DFT results

compound; symmetry; system; method; result
Al2TaNbO8; Cm; N atom occupying an O lattice site (N_O) (site 8 of 8), dopant: N, 12.5%; LAK; "net spin moment of the cell 1 μB; largest spin moment on one atom 0.551 μB"
rutile MgF2; P42/mnm; Bi substituting for Mg, 1 in 8; mBJ; net spin moment of the cell 1 μB